Calculated properties

dissociative ionization of gaseous TaCl2I into TaCl2 + I⁺ + 2 e⁻ by electron impact by ωB97M-V//ωB97X-D3(BJ) (remark: not checked against measurements; includes a large, rough spin-orbit shift; a ground state's spin is unsure) -> thermochemical threshold at 0 K 13.60 eV